Computed values

r²SCAN gives a He interstitial in CuAg in P4/nmm, No. 129 a lattice volume expansion due to a single helium interstitial of 16.8 Å³ and a ΔM_tot of the cell on adding one He atom of 0.00 μ_B.

r²SCAN predicts that a He interstitial in ZnGa in Cmcm, No. 63 has a lattice volume expansion due to a single helium interstitial of 46.2 Å³ and a ΔM_tot of the cell on adding one He atom of 0.00 μ_B.